Simulation summary

a (100) superlattice of anatase TiO2 and GeO2, 3 and 1 cation planes in turn, stress-free, space group Pmma
functional: r2SCAN+rVV10
remark: not checked against measurements
effective coordination number of Ge: 6
largest displacement of Ge from its ideal site: 0.04 Å
largest displacement of O from its ideal site: 0.11 Å

monoclinic (P21/c) ZrO2 with Ge on 6.25% of the cation sites and Ti on 6.25% of the cation sites, stress-free, one quasi-random Zr28Ge2Ti2O64 cell
functional: r2SCAN+rVV10
effective coordination number of Ge: 5.3
mean bond length of Ge: 1.903 Å
effective coordination number of Zr: 6.5
mean bond length of Zr: 2.129 Å
effective coordination number of Ti: 5.8
mean bond length of Ti: 1.996 Å